Computed values

Compound  Symmetry  Case  Theory  Density of states within about 0.4 eV of the Fermi level [states/eV per atom]
tetragonal HfY$_{2}$P$_{3}$  I4/mmm  $\mathrm{V_{Hf}}^{0}$, 30-atom cell  GGA-PBEsol  0.180